Calculated properties

* NbPtS2Se2 [Pm, No. 6], at 3 GPa: r²SCAN+D3(BJ) change in volume -6.694 %
* Cu3ZnAl2 [Imma]: PBEsol density of states within about 0.4 eV of the Fermi level 0.195 states/eV per atom, energy relative to the Immm structure 0.17 meV/atom
* V11Mo [Immm, No. 71], +0.75% [010] uniaxial strain: SevenNet-l3i5 (machine-learned potential) volume 13.7 Å³ per atom
* HfTiAu8Zn6 [Cmmm, No. 65]: PBEsol calculated band gap 0.00 eV
* Bi2InS4Cl [C2/m, No. 12]: PBEsol volume 22.6 Å³ per atom
* carbon dioxide (CO2) [P4_2/mnm, No. 136], at 8 GPa: HSE06+D3 median energy of the optical transitions 11.89 eV
* InAl7As7P [Cm], +1.5% biaxial strain in the (100) plane: PBEsol volume 23.7 Å³ per atom
* Fe3NiS6 [R-3, No. 148]: N12 density of states within about 0.2 eV of the Fermi level 0.925 states/eV per atom, spin polarisation near the Fermi level -35.21 %, largest spin moment on one atom 0.552 μB